Simulation summary

crystal; symmetry; system; theory; remark; result
hydroxylated α-cristobalite SiO₂(101) (single silanols, 4.9 OH/nm²); -; reaction O-H* + SiHMe(OEt)2 → O-SiHMe(OEt)* + EtOH (first ligand exchange), cell area 1.63 nm²; r2SCAN+rVV10; this method missed its lab check on barriers; "activation energy from the adsorbed state 1.18 eV; energy of the transition state with respect to the infinitely separated reactants 0.09 eV; reverse barrier from the adsorbed products 1.15 eV; overall barrier for reaction and desorption, taken as the largest uphill energy difference from any earlier to any later state 1.18 eV"
hydroxylated m-HfO₂(001) with 7.6 bridging OH per nm²; -; "reaction O-H* + O-SiH(NMe2)2* → (O)2SiH(NMe2)* + HNMe2 (later ligand exchange; following O-H* + SiH(NMe2)3 → O-SiH(NMe2)2* + HNMe2; the grafted Si is bonded to one O of the surface), cell area 1.06 nm²"; r2SCAN+rVV10; "this method missed its lab check on barriers; a higher saddle may lie on the way; a lower path may exist; the path ends above the lowest product, and the step's own rise may be far lower"; overall barrier for reaction and desorption, taken as the largest uphill energy difference from any earlier to any later state 1.04 eV
clean Mo(110) single-crystal surface; -; ordered monolayer of the carboxylic acid C12H25NO2 (R-COOH → RCOO* + ½ H2, R = 11-aminoundecyl), 4.09 × 10¹⁴ molecules/cm², 2 per cell; rev-vdW-DF2; "this kind of calculation missed its lab check; such tilts were far too large; a carboxylate has bent over, and binds through its carbon too"; mean θ_tilt (tail axis to surface normal) 47 °
4H-SiC(0001̄) with a full H monolayer on the surface C atoms, after 12.2 nm⁻² of the H have been replaced by F; -; removal of one surface atom as SiF4(g), 0.98 nm² supercell; rev-vdW-DF2//r2SCAN+rVV10; "not checked against measurements; a rebuilt layer, which a real surface needn't reach; an upper bound; its electronic state is in doubt; on the hexagonally stacked one of this polytype's two terraces"; energy required for removal at the least strongly held site found, any ligands being taken from the surface 8.32 eV
MgO; Fm-3m; Ga on Mg's site next to a vacancy of Mg, charge 0, spin 1/2, about Cs symmetry, nucleus: Mg with 6 O at 2.01 to 2.23 Å, 2.23 Å from the atom with the most spin; r2SCAN on HSE06 geometries; HSE06, which gave the structure, may spread the hole too far; "magnesium-25 quadrupole coupling constant eQV_zz/h 4.09 MHz; Voronoi spin population of the atom 0.005 electrons"
amorphous oxide of In and Zn in the atomic ratio 1:2; -; "Zn atom (with a share of the trapped electrons; neighbours O at 1.97, 2.03 and 2.06 Å; nearest metal In at 2.64 Å; 1.96 Å from the defect) at an O vacancy with one H 4.2 Å away (charge -1; as H on metal; the missing O was bonded to 2 In and 2 Zn; the metals nearest to the vacant site are In at 1.6 Å, Zn at 2.0 Å, Zn at 2.5 Å, In at 3.1 Å and Zn at 3.3 Å)"; LAK on r2SCAN geometries; "such values missed their lab check; a learned potential made the glass; it may ionize in a larger cell; metals trap two of the electrons, and in HSE06 such forms are almost never as stable as charge +1"; "⁶⁷Zn quadrupolar coupling constant C_Q -14.6 MHz; η (EFG) 0.67"
GaAl₃P₄; P4̄3m; Rh substituting for Al (RhAl), ordered compound, μi set to the pure elements; HSE06; "a hybrid suits this metal reservoir poorly; not checked against measurements"; "defect formation energy with EF halfway between the VBM and CBM 2.23 eV; lowest-formation-energy charge state at midgap 0.00 e; formation energy in the +2 charge state with the Fermi level at the valence band maximum 1.26 eV; formation energy in the +1 charge state with the Fermi level at the valence band maximum 1.43 eV; formation energy in the 0 charge state with the Fermi level at the valence band maximum 2.23 eV; formation energy in the -1 charge state with the Fermi level at the valence band maximum 3.46 eV"
amorphous oxide of In and Ga in the atomic ratio 1:2; -; O atom (bonded to 2 In and 1 Ga at 1.87 to 2.15 Å), defect-free, melt-quenched sample 6; HSE06 on r2SCAN geometries; "such values missed their lab check; a learned potential made the glass"; ¹⁷O quadrupolar coupling constant C_Q 4.29 MHz
the reaction Ni(iPr-amd)2* → Ni(CH3CH(CH2)NC(CH3)NCH(CH3)CH3)(iPr-amd)* + H* on Al/Ni-terminated NiAl(110) precovered with 12.2 Al per nm²; -; 1.64 nm² cell, iPr-amd: N,N'-diisopropylacetamidinate; harmonic transition-state theory on rev-vdW-DF2; "this method missed its lab check on clean surfaces' barriers; the surface itself rearranges; may be too fast, as any rise to the separated fragments isn't counted"; "log₁₀ of the forward rate constant kf (s⁻¹) at 200 °C 1.2; log₁₀ of the forward rate constant kf (s⁻¹) at 300 °C 3.2; log₁₀ of the forward rate constant kf (s⁻¹) at 400 °C 4.6; log10 of the reactive sticking probability at 300 °C 0.0"
2H-WSe₂; -; defect pair of Nb substituting for W and O substituting for Se (NbW–OSe), 2H polytype, at the measured lattice, charge -1, Cs symmetry, local vibrational mode: the highest of 5; PBEsol; -; mode frequency (harmonic) 512 1/cm
Al-terminated RuAl(100) with one Al atom in the surface plane replaced by Ir; -; -; rev-vdW-DF2; this method missed its lab check on pure metals; "substitution energy of Ir for Al relative to bulk Ir and bulk Al 2.29 eV; segregation energy E_seg with respect to the same type of site at a depth of 5.8 Å (negative if this site is favoured) 0.11 eV"
Ag at the Σ5 CSL twist boundary on the (001) plane of fcc Rh; -; segregant areal density 1.38 nm^-2; RPBE; the same calculation in r2SCAN missed its lab check; minimum segregation energy over all sites, relative to the most stable bulk Rh site (negative if bound) -0.67 eV
near-interface Si dangling bond backed by three O at the nitrided SiO₂/Si₀.₇₅Ge₀.₂₅(110) interface, Si₀.₇₅Ge₀.₂₅(110) strained to Si; -; 6.1 Å into the amorphous SiO2 from interface 1, total charge 0, reaction: Si• + HF → Si-F + H; r2SCAN + transition-state theory with a kT/h prefactor; "one path at one site in one model; the released atom ends up bonded, not free; not checked against measurements"; "log10 of the reverse-reaction rate per second with zero-point vibrational energy correction, 125 °C -18.9; log10 of the reverse-reaction rate per second with zero-point vibrational energy correction, 400 °C -5.7"
initially bare W(110), then modified (added H: 4.7 per nm²); -; recoil ejection of WH from the surface, kick along the outward normal to the group WH as a whole with ligands that it shared with its neighbours, which has 10 W-W, 1 W-H and 2 H-W bonds to the surface and whose W lies 1.11 Å below the highest atom, 0.85 nm² cell at 0 K, one trajectory after a recoil of 11.4 eV, the departing fragment being the kicked atoms with any ligands that hung on them, less any that have broken away; r2SCAN molecular dynamics; -; "kinetic energy of the departing fragment along the surface normal at t = 16.19 fs 10.00 eV; kinetic energy of the departing fragment along the surface normal at t = 31.59 fs 8.34 eV; kinetic energy of the departing fragment along the surface normal at t = 48.84 fs 6.70 eV; kinetic energy of the departing fragment along the surface normal at t = 70.84 fs 4.71 eV; kinetic energy of the departing fragment along the surface normal at t = 95.04 fs 3.09 eV; kinetic energy of the departing fragment along the surface normal at t = 125.43 fs 1.94 eV"
CH₃OH* → CH₂OH* + H* on Ru(0001) with 1.9 chd per nm²; -; 1.59 nm² cell, chd: 1,3-cyclohexadiene; optB88-vdW//rev-vdW-DF2; not checked against measurements; energy of reaction with all species adsorbed separately 0.07 eV
bare (1̄11) surface of monoclinic ZrO₂; -; Br atom (bonded to 2 Zr of the surface) of reacted SiBr4 (split into Br3Si (on O and Zr) and Br (on Zr)), θ = 0.75 nm⁻²; r2SCAN ΔSCF on r2SCAN+rVV10 geometries; "not checked against measurements; other products may be lower"; "Br 3d5/2 binding energy minus that of Br bonded to Si in gaseous SiBr₄ -3.15 eV; ΔBE_initial(Br 3d5/2) vs. Br bonded to Si in SiBr₄(g) -1.70 eV; final-state relaxation contribution to the Br 3d5/2 chemical shift from bromine bonded to silicon in the free SiBr₄ molecule -1.45 eV"
NHNH adsorbed on the Ir(100) surface; -; -; detailed balance with unit sticking on rev-vdW-DF2; this method missed its lab check on binding energies; "log10 of the thermal desorption rate constant k_des in s⁻¹ at 200 °C -15.8; log10 of the thermal desorption rate constant k_des in s⁻¹ at 300 °C -9.9; log10 of the thermal desorption rate constant k_des in s⁻¹ at 400 °C -5.8"
boundary diffusion of H along the commensurate (coincidence) Cu(111)/3C-SiC(111) interface, Si termination; -; domain-matched at 13:9 surface unit cells, 13.9° twist, SiC carrying strains of -1.4% and -1.4%; RPBE; "the same calculation in r2SCAN missed its lab check; an idealized interface"; E_segr vs the solute in its ground-state site in bulk Cu (<0 = bound) -0.15 eV
hydroxylated β-Ga2O3(010), with 5.8 terminal OH and 5.8 bridging OH per nm²; -; "reaction O-GaMe2* + O → O-GaOMe* + Me (ligand's substitution by a radical; following O-H* + GaMe3 → O-GaMe2* + CH4; the grafted Ga is bonded to one O and one OH of the surface), 1.37 nm² cell"; transition-state theory on r2SCAN+rVV10; "not checked against measurements; a lower path may exist"; "log10(k/s⁻¹) from the adsorbed state at 100 °C 7.8; log10(k/s⁻¹) from the adsorbed state at 200 °C 8.9; log10(k/s⁻¹) from the adsorbed state at 300 °C 9.6; log10(k/s⁻¹) from the adsorbed state at 400 °C 10.1"
gallium vacancy near the interface of SiO₂ with the two polar faces of GaN; -; 0.6 Å into the GaN from interface 1, the Ga face, (0001), of GaN against SiO2, at a site bonded to 3 N + 1 O, Fermi level at the VBM of GaN, against α-Ga; HISS; "one site in one model; a nearby site is lower; a lower state of another sort isn't counted; includes a wider rearrangement of the stack; a hybrid's energy for a metal is a doubtful reference; not checked against measurements"; "ΔEf, charge state -1 9.55 eV; ΔEf, charge state -3 15.58 eV"
α-Al2O3; R-3c; F on O's site next to Zn on Al's site, charge +1, spin 1/2, about C1 symmetry, nucleus: F with 2 Al at 1.89 to 1.96 Å, part of the defect, 2.72 Å from the atom with the most spin; r2SCAN on HSE06 geometries; in a test radical the isotropic part was over 25% off the all-electron value; "a_iso(¹⁹F) -17.2 MHz; axial component b of the fluorine-19 hyperfine interaction (A∥ = a_iso + 2b) 1.30 MHz"
amorphous In-Ga-Zn oxide (In:Ga:Zn = 1:3:6); -; "Zn atom (with a share of the trapped electrons; neighbours O at 1.98, 2.04 and 2.18 Å; nearest metal Ga at 2.61 Å; 1.67 Å from the defect) at an O vacancy (charge 0; the missing O was bonded to 1 Ga and 3 Zn; nearest metals Ga at 1.6 Å, Zn at 1.7 Å, Zn at 1.8 Å, Zn at 2.7 Å and Zn at 3.0 Å)"; r2SCAN; "such values missed their lab check; a learned potential made the glass"; "⁶⁷Zn quadrupolar coupling constant C_Q 17.2 MHz; η (EFG) 0.76"
reaction Al(CH3)2(Cp)* → Al(CH3)(Cp)* + CH3* on Al/Cu-terminated η2-CuAl(001) (axes b < c < a); -; -; rev-vdW-DF2; this method puts whole depositions too far uphill; energy of reaction with all species adsorbed separately -0.09 eV
interstitial oxygen in amorphous indium zinc oxide (In:Zn = 1:3); -; at a site where it sits at charge 0 as a peroxide ion, one O bonded to Zn at 1.94, 2.08 and 2.15 Å, the other O to Zn at 1.99, 2.14 and 2.29 Å; HSE06 (relaxed in HSE06); "a learned potential made the glass; not checked against measurements, and a related check on crystals missed; one site in one model; includes a lasting rearrangement of the glass"; (2-/0) transition level above the valence band 1.55 eV